Relaxed structures from a DFT study of P on O's site in Al2O3 (R-3c)

They can include metastable forms, forms that only their symmetry keeps from distorting, and reference structures, such as a clean host or a free molecule. Many lattices were held, and may come from another functional. Learned potentials proposed many of the starting structures, and made any amorphous part.

A supercell with the defect (32 Al, 47 O and 1 P atoms, net moment 1 μB), relaxed in r2SCAN:
80
Lattice="4.7596 8.2438 0 9.5191 0 0 4.7596 -2.7479 -8.6642" pbc="T T T"
Al 9.555 -0.008 -8.44
Al 14.299 -0.012 -8.408
Al 11.909 4.085 -8.44
Al 16.673 4.127 -8.449
O 5.692 -1.458 -7.66
O 7.923 -0.135 -7.674
O 10.467 -1.39 -7.594
O 12.652 -0.121 -7.557
O 10.266 1.488 -7.599
O 15.042 1.48 -7.57
O 12.837 2.729 -7.575
O 8.099 2.777 -7.616
O 10.261 4.001 -7.594
O 15.038 3.984 -7.592
O 12.709 5.531 -7.637
O 17.39 5.601 -7.593
Al 7.279 1.402 -6.81
Al 11.899 1.37 -6.732
Al 14.361 5.445 -6.745
Al 9.502 5.48 -6.743
Al 7.263 -1.659 -6.382
Al 11.875 -1.377 -6.267
Al 9.558 2.778 -6.262
Al 14.304 2.714 -6.23
O 8.85 -1.54 -5.453
O 10.966 5.375 -5.458
O 3.931 -1.557 -5.373
P 6.32 -0.046 -5.412
O 11.15 0.109 -5.415
O 8.669 1.427 -5.44
O 13.281 1.4 -5.377
O 11.166 2.638 -5.408
O 6.422 2.722 -5.39
O 8.786 4.225 -5.415
O 13.558 4.215 -5.416
O 15.741 5.492 -5.422
Al 9.477 0.005 -4.6
Al 11.908 4.1 -4.564
Al 7.146 4.17 -4.568
Al 4.448 -0.036 -4.451
Al 11.812 1.421 -4.084
Al 9.513 5.474 -4.088
Al 14.275 5.494 -4.098
Al 7.093 1.508 -4.016
O 8.039 0.027 -3.258
O 12.607 5.401 -3.273
O 14.981 6.987 -3.256
O 3.192 0.032 -3.195
O 5.439 1.299 -3.154
O 10.21 1.276 -3.238
O 7.874 2.909 -3.214
O 12.6 2.876 -3.237
O 5.673 4.139 -3.232
O 10.432 4.122 -3.238
O 7.853 5.391 -3.236
O 10.17 6.951 -3.172
Al 4.734 2.776 -2.39
Al 9.516 2.763 -2.381
Al 7.102 6.86 -2.391
Al 11.878 6.882 -2.422
Al 4.768 0.01 -1.874
Al 9.513 0.007 -1.933
Al 7.141 4.128 -1.912
Al 11.891 4.138 -1.929
O 1.647 -0.124 -1.09
O 6.422 -0.113 -1.075
O 4.031 1.486 -1.083
O 8.786 1.494 -1.087
O 6.23 2.759 -1.06
O 10.972 2.757 -1.091
O 4.035 4.025 -1.105
O 8.795 4.012 -1.062
O 6.41 5.607 -1.083
O 11.178 5.607 -1.079
O 8.591 6.86 -1.076
O 13.357 6.874 -1.103
Al 2.384 1.386 -0.292
Al 4.764 5.501 -0.253
Al 7.158 1.375 -0.237
Al 9.528 5.494 -0.232

A supercell with the defect (32 Al, 47 O and 1 P atoms, net moment 1 μB), relaxed in HSE06:
80
Lattice="4.7596 8.2438 0 9.5191 0 0 4.7596 -2.7479 -8.6642" pbc="T T T"
Al 9.555 -0.009 -8.438
Al 14.299 -0.012 -8.405
Al 11.909 4.084 -8.439
Al 16.673 4.127 -8.45
O 5.693 -1.457 -7.658
O 7.924 -0.137 -7.672
O 10.467 -1.391 -7.593
O 12.651 -0.121 -7.558
O 10.266 1.489 -7.598
O 15.042 1.479 -7.568
O 12.837 2.728 -7.576
O 8.099 2.778 -7.617
O 10.261 4.001 -7.594
O 15.038 3.983 -7.592
O 12.71 5.53 -7.635
O 17.39 5.601 -7.594
Al 7.281 1.404 -6.813
Al 11.899 1.37 -6.734
Al 14.363 5.443 -6.746
Al 9.502 5.481 -6.744
Al 7.265 -1.663 -6.38
Al 11.874 -1.377 -6.266
Al 9.559 2.778 -6.26
Al 14.305 2.713 -6.229
O 8.852 -1.541 -5.451
O 10.966 5.375 -5.456
O 3.931 -1.557 -5.375
P 6.32 -0.046 -5.413
O 11.149 0.11 -5.415
O 8.668 1.427 -5.441
O 13.279 1.4 -5.379
O 11.166 2.638 -5.408
O 6.423 2.721 -5.39
O 8.786 4.226 -5.415
O 13.559 4.215 -5.416
O 15.742 5.492 -5.423
Al 9.476 0.005 -4.602
Al 11.909 4.1 -4.565
Al 7.146 4.17 -4.57
Al 4.444 -0.036 -4.453
Al 11.81 1.421 -4.084
Al 9.514 5.474 -4.087
Al 14.275 5.494 -4.096
Al 7.093 1.51 -4.014
O 8.039 0.026 -3.26
O 12.607 5.4 -3.272
O 14.981 6.988 -3.256
O 3.191 0.032 -3.196
O 5.438 1.299 -3.156
O 10.209 1.276 -3.237
O 7.874 2.909 -3.214
O 12.599 2.876 -3.237
O 5.673 4.139 -3.233
O 10.432 4.122 -3.237
O 7.853 5.391 -3.236
O 10.171 6.952 -3.174
Al 4.733 2.775 -2.392
Al 9.517 2.763 -2.38
Al 7.101 6.86 -2.392
Al 11.878 6.882 -2.425
Al 4.77 0.01 -1.873
Al 9.513 0.006 -1.933
Al 7.141 4.128 -1.911
Al 11.891 4.139 -1.928
O 1.647 -0.124 -1.09
O 6.423 -0.113 -1.076
O 4.03 1.485 -1.083
O 8.786 1.494 -1.087
O 6.23 2.759 -1.06
O 10.971 2.758 -1.089
O 4.034 4.025 -1.105
O 8.795 4.011 -1.062
O 6.41 5.607 -1.083
O 11.178 5.608 -1.079
O 8.591 6.86 -1.077
O 13.357 6.874 -1.103
Al 2.383 1.387 -0.293
Al 4.764 5.501 -0.254
Al 7.158 1.376 -0.238
Al 9.528 5.494 -0.233

A supercell with the defect (32 Al, 47 O and 1 P atoms, net moment 1 μB), relaxed in PBEsol:
80
Lattice="4.7596 8.2438 0 9.5191 0 0 4.7596 -2.7479 -8.6642" pbc="T T T"
Al 9.552 -0.007 -8.437
Al 14.3 -0.013 -8.402
Al 11.908 4.083 -8.438
Al 16.673 4.127 -8.448
O 5.695 -1.46 -7.661
O 7.919 -0.14 -7.667
O 10.467 -1.389 -7.594
O 12.65 -0.121 -7.556
O 10.263 1.49 -7.596
O 15.042 1.479 -7.568
O 12.838 2.728 -7.575
O 8.101 2.779 -7.614
O 10.259 4.002 -7.595
O 15.038 3.979 -7.593
O 12.715 5.531 -7.645
O 17.388 5.604 -7.593
Al 7.275 1.404 -6.806
Al 11.898 1.371 -6.734
Al 14.363 5.442 -6.749
Al 9.502 5.484 -6.743
Al 7.268 -1.657 -6.385
Al 11.875 -1.376 -6.265
Al 9.557 2.779 -6.261
Al 14.305 2.711 -6.229
O 8.854 -1.54 -5.454
O 10.965 5.376 -5.459
O 3.932 -1.558 -5.372
P 6.317 -0.051 -5.411
O 11.151 0.111 -5.413
O 8.664 1.43 -5.433
O 13.279 1.403 -5.377
O 11.166 2.639 -5.409
O 6.427 2.718 -5.398
O 8.787 4.228 -5.416
O 13.56 4.216 -5.418
O 15.741 5.492 -5.422
Al 9.474 0.004 -4.601
Al 11.91 4.102 -4.567
Al 7.148 4.169 -4.569
Al 4.446 -0.031 -4.449
Al 11.81 1.422 -4.081
Al 9.516 5.475 -4.088
Al 14.276 5.493 -4.097
Al 7.097 1.505 -4.019
O 8.039 0.026 -3.259
O 12.608 5.399 -3.273
O 14.981 6.989 -3.256
O 3.189 0.038 -3.187
O 5.438 1.294 -3.16
O 10.206 1.274 -3.236
O 7.875 2.911 -3.216
O 12.6 2.877 -3.236
O 5.676 4.137 -3.235
O 10.435 4.122 -3.238
O 7.855 5.39 -3.235
O 10.168 6.953 -3.172
Al 4.736 2.774 -2.393
Al 9.517 2.764 -2.381
Al 7.101 6.858 -2.393
Al 11.877 6.882 -2.427
Al 4.767 0.009 -1.872
Al 9.513 0.006 -1.93
Al 7.143 4.128 -1.91
Al 11.892 4.138 -1.927
O 1.646 -0.128 -1.088
O 6.423 -0.114 -1.077
O 4.033 1.489 -1.083
O 8.787 1.495 -1.087
O 6.229 2.759 -1.062
O 10.971 2.758 -1.089
O 4.035 4.024 -1.102
O 8.796 4.009 -1.061
O 6.41 5.606 -1.083
O 11.179 5.609 -1.08
O 8.589 6.858 -1.079
O 13.355 6.873 -1.104
Al 2.384 1.384 -0.296
Al 4.764 5.501 -0.255
Al 7.157 1.377 -0.239
Al 9.527 5.494 -0.236

A supercell with the defect (32 Al, 47 O and 1 P atoms, net moment 1 μB), relaxed in RPBE:
80
Lattice="4.7596 8.2438 0 9.5191 0 0 4.7596 -2.7479 -8.6642" pbc="T T T"
Al 9.552 -0.007 -8.437
Al 14.3 -0.012 -8.402
Al 11.907 4.084 -8.438
Al 16.673 4.127 -8.449
O 5.69 -1.458 -7.659
O 7.92 -0.136 -7.665
O 10.462 -1.389 -7.594
O 12.653 -0.117 -7.556
O 10.265 1.486 -7.596
O 15.044 1.475 -7.567
O 12.834 2.729 -7.575
O 8.095 2.778 -7.614
O 10.261 4.006 -7.595
O 15.04 3.983 -7.593
O 12.716 5.529 -7.643
O 17.39 5.6 -7.593
Al 7.274 1.403 -6.804
Al 11.898 1.371 -6.734
Al 14.363 5.443 -6.748
Al 9.502 5.485 -6.742
Al 7.267 -1.654 -6.385
Al 11.875 -1.375 -6.265
Al 9.556 2.779 -6.261
Al 14.305 2.711 -6.229
O 8.851 -1.534 -5.452
O 10.969 5.378 -5.457
O 3.932 -1.553 -5.373
P 6.317 -0.051 -5.412
O 11.149 0.108 -5.413
O 8.667 1.428 -5.432
O 13.285 1.403 -5.378
O 11.165 2.642 -5.409
O 6.425 2.72 -5.398
O 8.785 4.224 -5.416
O 13.558 4.213 -5.418
O 15.745 5.493 -5.421
Al 9.474 0.004 -4.601
Al 11.91 4.102 -4.566
Al 7.147 4.168 -4.569
Al 4.45 -0.03 -4.449
Al 11.81 1.421 -4.082
Al 9.517 5.475 -4.089
Al 14.276 5.494 -4.096
Al 7.097 1.503 -4.023
O 8.035 0.026 -3.26
O 12.61 5.403 -3.273
O 14.983 6.985 -3.256
O 3.188 0.037 -3.188
O 5.44 1.297 -3.163
O 10.208 1.277 -3.236
O 7.876 2.906 -3.217
O 12.603 2.873 -3.236
O 5.671 4.137 -3.235
O 10.431 4.122 -3.238
O 7.857 5.393 -3.235
O 10.172 6.949 -3.174
Al 4.736 2.774 -2.394
Al 9.517 2.763 -2.381
Al 7.102 6.857 -2.393
Al 11.878 6.882 -2.428
Al 4.767 0.009 -1.872
Al 9.513 0.006 -1.93
Al 7.143 4.127 -1.911
Al 11.892 4.138 -1.927
O 1.644 -0.124 -1.087
O 6.421 -0.11 -1.077
O 4.031 1.485 -1.083
O 8.785 1.491 -1.087
O 6.233 2.759 -1.063
O 10.975 2.758 -1.089
O 4.033 4.027 -1.102
O 8.793 4.013 -1.061
O 6.408 5.602 -1.083
O 11.177 5.605 -1.079
O 8.593 6.858 -1.079
O 13.359 6.873 -1.104
Al 2.384 1.384 -0.295
Al 4.763 5.501 -0.255
Al 7.157 1.376 -0.239
Al 9.527 5.494 -0.236
